With PET-OMAD-S (machine-learned potential), we obtain for the (010) surface of HfTiN2 [Pmmn] (4.4 Å film) a specific surface energy of 1.4 J/m².